DFT results

GGA-PBEsol predicts that $\mathrm{V_{O}}^{0}$ in Li$_2$BaTiO$_4$ [I$\bar{4}$2m] (32-atom cell) has a mean outward shift of the defect site's first shell of neighbours of 0.138 Å and a largest shift of a host atom of 0.149 Å.
r²SCAN predicts that $\mathrm{V_{Nb}}^{0}$ (16-fold site) in Be$_3$Nb [R$\bar{3}$m] (48-atom cell) has a mean outward shift of the defect site's first shell of neighbours of 0.006 Å and a largest shift of a host atom of 0.146 Å.
r²SCAN predicts that $\mathrm{Al_{Ag}}^{0}$ (site 1 of 3) in LaAg$_6$Al$_6$ [C2/m] (26-atom cell) has a mean outward shift of the defect site's first shell of neighbours of -0.014 Å and a largest shift of a host atom of 0.097 Å.
r2SCAN+D3(BJ) gives $\mathrm{V_{S}}^{0}$ in ordered HfS$_{0.5}$Se$_{1.5}$ [P3m1] (24-atom cell) a mean outward shift of the defect site's first shell of neighbours of 0.077 Å and a largest shift of a host atom of 0.078 Å.
GGA-PBEsol gives a neutral O vacancy (site 1 of 4) in PdCuP2O7 [C2] (33-atom cell) (remark: not the ground state) a mean outward shift of the defect site's first shell of neighbours of -0.282 Å and a largest shift of a host atom of 0.649 Å.
r²SCAN predicts that a neutral Sr vacancy in Ba2Sr6Au [Fm-3m] (36-atom cell) has a mean outward shift of the defect site's first shell of neighbours of -0.195 Å and a largest shift of a host atom of 0.316 Å.
r2SCAN+D3(BJ) gives $\mathrm{V_{S}}^{0}$ (site 1 of 4) in TiPtS$_4$ [P$\bar{3}$m1] (36-atom cell) a mean outward shift of the defect site's first shell of neighbours of 0.343 Å and a largest shift of a host atom of 0.362 Å.
r²SCAN gives $\mathrm{Mg_{Sc}}^{0}$ in Mg$_2$Sc$_3$MnS$_8$ [R$\bar{3}$m] (28-atom cell) a mean outward shift of the defect site's first shell of neighbours of 0.007 Å and a largest shift of a host atom of 0.079 Å.
r²SCAN gives a neutral In-on-Sb antisite (site 1 of 2) in In4GaAs2Sb3 [I-4m2] (30-atom cell) a mean outward shift of the defect site's first shell of neighbours of -0.021 Å and a largest shift of a host atom of 0.100 Å.
r²SCAN gives a neutral Al vacancy (next to 2 As and 2 Sb) in Ga3Al3As2Sb4 [Pmm2] (24-atom cell) a mean outward shift of the defect site's first shell of neighbours of -0.272 Å and a largest shift of a host atom of 0.468 Å.
r²SCAN gives $\mathrm{Ga_{Ru}}^{0}$ (14-fold site) in Zr$_3$Ru$_4$Ga [R$\bar{3}$m] (32-atom cell) a mean outward shift of the defect site's first shell of neighbours of 0.014 Å and a largest shift of a host atom of 0.103 Å.
r²SCAN predicts that $\mathrm{V_{Au}}^{0}$ (site 1 of 3) in Sr$_2$Au$_4$InSi$_3$ [P$\bar{4}$m2] (30-atom cell) has a mean outward shift of the defect site's first shell of neighbours of 0.062 Å and a largest shift of a host atom of 0.216 Å.
r²SCAN gives $\mathrm{V_{Ge}}^{0}$ (next to 1 Ge and 3 Si) in ordered Sn$_{0.3}$Ge$_{0.3}$Si$_{0.4}$ [Cm] (30-atom cell) (remark: doubtful: a label or description may not fit the structure that was computed) a mean outward shift of the defect site's first shell of neighbours of -0.633 Å.
r²SCAN gives $\mathrm{V_{Cu}}^{0}$ (site 2 of 4) in Pt$_2$AuCu$_9$ [P4/mmm] (48-atom cell) a mean outward shift of the defect site's first shell of neighbours of -0.028 Å and a largest shift of a host atom of 0.042 Å.
r²SCAN gives $\mathrm{V_{In}}^{0}$ (site 2 of 2) in ordered In$_{0.625}$Ga$_{0.375}$Te [I4/mmm] (32-atom cell) a mean outward shift of the defect site's first shell of neighbours of 0.093 Å and a largest shift of a host atom of 0.121 Å.
r²SCAN predicts that $\mathrm{V_{Zr}}^{0}$ (next to 1 La and 11 Zr) in LaZr$_8$ [I4/mmm] (27-atom cell) has a mean outward shift of the defect site's first shell of neighbours of -0.142 Å and a largest shift of a host atom of 2.148 Å.
r²SCAN predicts that $\mathrm{V_{La}}^{0}$ in MgLa$_2$Ni$_4$Ge$_3$ [P$\bar{4}$m2] (30-atom cell) has a mean outward shift of the defect site's first shell of neighbours of -0.041 Å and a largest shift of a host atom of 0.316 Å.
r²SCAN gives $\mathrm{V_{As}}^{0}$ in Ti$_6$AlAs$_2$ [P31m] (27-atom cell) a mean outward shift of the defect site's first shell of neighbours of -0.044 Å and a largest shift of a host atom of 0.322 Å.
r²SCAN predicts that a neutral Ti vacancy in TiAl2 [I41/amd] (24-atom cell) has a mean outward shift of the defect site's first shell of neighbours of -0.020 Å and a largest shift of a host atom of 0.063 Å.
r²SCAN predicts that a neutral Pd vacancy (site 1 of 2) in Nb12Pd3In [Pmmm] (32-atom cell) has a mean outward shift of the defect site's first shell of neighbours of -0.076 Å and a largest shift of a host atom of 0.125 Å.
r²SCAN predicts that $\mathrm{V_{Cu}}^{0}$ in Sc$_3$Cu$_4$Si$_4$ [C2/m] (33-atom cell) has a mean outward shift of the defect site's first shell of neighbours of -0.048 Å and a largest shift of a host atom of 0.112 Å.
r²SCAN gives $\mathrm{V_{Al}}^{0}$ (site 2 of 4) in TiAg$_2$Al$_9$ [P4/mmm] (48-atom cell) a mean outward shift of the defect site's first shell of neighbours of -0.067 Å and a largest shift of a host atom of 0.204 Å.
r²SCAN gives a neutral Cr vacancy (site 1 of 2) in Cr2WMoC4 [Pmm2] (32-atom cell) a mean outward shift of the defect site's first shell of neighbours of 0.119 Å and a largest shift of a host atom of 0.136 Å.
r²SCAN predicts that a neutral Sc vacancy in Ca2Sc2Sb2P [I4/mmm] (35-atom cell) has a mean outward shift of the defect site's first shell of neighbours of -0.298 Å and a largest shift of a host atom of 0.299 Å.